Calculations on Ca_In in indium gallium zinc oxide (ZnInGaO4) [#160] with HSE06 (remark: this charge state isn't settled) yield a dNN(Ca–O) at q = +1 of 2.19 Å, an off-centre displacement of the Ca atom at charge +1 of 0.35 Å, a dNN(Ca–O) at q = -1 of 2.31 Å and an off-centre displacement of the Ca atom at charge -1 of 0.01 Å.